* amorphous mixed oxide of indium, gallium and zinc in the atomic proportions 3:2:1, 12 Zn atoms, defect-free, melt-quenched sample 1: DFT-r2SCAN (remark: not checked against measurements; a learned potential made the glass) initial-state Zn 1s core-electron binding energy (CEBE) relative to the mean of all Zn atoms, averaged across the 8 with bonds to 4 O 0.03 eV, initial-state Zn 1s core-electron binding energy (CEBE) relative to the mean of all Zn atoms, averaged across the 4 with bonds to 5 O -0.06 eV
* amorphous In-Ga-Zn oxide (In:Ga:Zn = 10:1:1), 6 Zn atoms, defect-free, quenched sample 2: DFT-r2SCAN (remark: not checked against measurements; a learned potential made the glass) initial-state Zn 1s core-electron binding energy (CEBE) relative to the mean of all Zn atoms, averaged across the 4 with bonds to 4 O 0.10 eV
* InGaZnO4 (amorphous, low density, 5.53 g/cm³), 24 Zn atoms, defect-free, melt-quenched sample 4: DFT-r2SCAN (remark: not checked against measurements; a learned potential made the glass) initial-state Zn 1s core-electron binding energy (CEBE) relative to the mean of all Zn atoms, averaged across the 22 with bonds to 4 O 0.04 eV
* amorphous mixed oxide of indium, gallium and zinc in the atomic proportions 1:3:2, 24 Zn atoms, defect-free, melt-quenched sample 1: DFT-r2SCAN (remark: not checked against measurements; a learned potential made the glass) initial-state Zn 1s core-electron binding energy (CEBE) relative to the mean of all Zn atoms, averaged across the 19 with bonds to 4 O 0.03 eV, initial-state Zn 1s core-electron binding energy (CEBE) relative to the mean of all Zn atoms, averaged across the 5 with bonds to 5 O -0.11 eV
* amorphous mixed oxide of indium, gallium and zinc in the atomic proportions 2:1:1, 18 Zn atoms, defect-free, melt-quenched sample 1: DFT-r2SCAN (remark: not checked against measurements; a learned potential made the glass) initial-state Zn 1s core-electron binding energy (CEBE) relative to the mean of all Zn atoms, averaged across the 13 with bonds to 4 O -0.01 eV, initial-state Zn 1s core-electron binding energy (CEBE) relative to the mean of all Zn atoms, averaged across the 4 with bonds to 5 O -0.08 eV
* amorphous mixed oxide of indium, gallium and zinc in the atomic proportions 3:1:2, 24 Zn atoms, defect-free, melt-quenched sample 5: DFT-r2SCAN (remark: not checked against measurements; a learned potential made the glass) initial-state Zn 1s core-electron binding energy (CEBE) relative to the mean of all Zn atoms, averaged across the 20 with bonds to 4 O 0.04 eV, initial-state Zn 1s core-electron binding energy (CEBE) relative to the mean of all Zn atoms, averaged across the 3 with bonds to 5 O -0.13 eV
* amorphous In-Ga-Zn oxide (In:Ga:Zn = 1:1:4), 48 Zn atoms, defect-free, quenched sample 2: DFT-r2SCAN (remark: not checked against measurements; a learned potential made the glass) initial-state Zn 1s core-electron binding energy (CEBE) relative to the mean of all Zn atoms, averaged across the 42 with bonds to 4 O 0.02 eV, initial-state Zn 1s core-electron binding energy (CEBE) relative to the mean of all Zn atoms, averaged across the 6 with bonds to 5 O -0.13 eV
* amorphous In-Zn oxide (In:Zn = 1:5), 60 Zn atoms, defect-free, quenched sample 1: DFT-r2SCAN (remark: not checked against measurements; a learned potential made the glass) initial-state Zn 1s core-electron binding energy (CEBE) relative to the mean of all Zn atoms, averaged across the 53 with bonds to 4 O 0.02 eV, initial-state Zn 1s core-electron binding energy (CEBE) relative to the mean of all Zn atoms, averaged across the 7 with bonds to 5 O -0.18 eV
* amorphous mixed oxide of indium, gallium and zinc in the atomic proportions 4:1:1, 12 Zn atoms, defect-free, melt-quenched sample 2: DFT-r2SCAN (remark: not checked against measurements; a learned potential made the glass) initial-state Zn 1s core-electron binding energy (CEBE) relative to the mean of all Zn atoms, averaged across the 6 with bonds to 4 O -0.02 eV, initial-state Zn 1s core-electron binding energy (CEBE) relative to the mean of all Zn atoms, averaged across the 3 with bonds to 5 O -0.18 eV
* amorphous In-Ga-Zn oxide (In:Ga:Zn = 2:2:1), 14 Zn atoms, defect-free, quenched sample 1: DFT-r2SCAN (remark: not checked against measurements; a learned potential made the glass) initial-state Zn 1s core-electron binding energy (CEBE) relative to the mean of all Zn atoms, averaged across the 11 with bonds to 4 O 0.03 eV, initial-state Zn 1s core-electron binding energy (CEBE) relative to the mean of all Zn atoms, averaged across the 3 with bonds to 5 O -0.10 eV